DFT results

- LuOBr [R-3m], sheet, 1 layer: rVV10 ionization potential 7.17 eV
- (100) VO2 surface [P-1, no. 2], 4.6 Å film: r2SCAN meta-GGA ionization potential 5.29 eV
- (110) MgGeN2 surface [I-42d, no. 122], 10.0 Å film: DFT (PBEsol) ionization potential 5.38 eV
- (11-20) MoZnInF6 surface [P312, no. 149], 5.5 Å film: HSE06 hybrid DFT ionization potential 5.96 eV